| Compound | Functional | d_min(Zr-O), central atom to ligand [Å] | Maximum centre–ligand Zr–O bond distance [Å] | d(Zr-N), centre to ligand [Å] | IAO atomic charge at the Zr center [e] | Bader charge of the central Zr atom [e] |
|---|---|---|---|---|---|---|
| gaseous Zr(OMe)4(NHMe2) | PBE0-D3(BJ) | 1.931 | 1.971 | 2.467 | 1.61 | 2.65 |